Calculated properties

At the HSE06 ΔSCF on r²SCAN geometries level, the H_i–N_P complex in InP (charge +1, atom: P with 4 In at 2.49 to 2.60 Å, 3.8 Å from the defect) (remark: such values missed their lab check, which had only other elements; one k-point can split like atoms by about 0.3 eV) shows a binding-energy shift of the P 2p photoemission peak from its position in the defect-free material of 0.43 eV.

According to HSE06 ΔSCF on r²SCAN geometries, the Si_P defect in GaP (charge -1, atom: P with 4 Ga at 2.34 to 2.37 Å, 3.9 Å from the defect) (remark: such values missed their lab check, which had only other elements; one k-point can split like atoms by about 0.3 eV) has a binding-energy shift of the P 2p photoemission peak from its position in the defect-free material of -0.34 eV.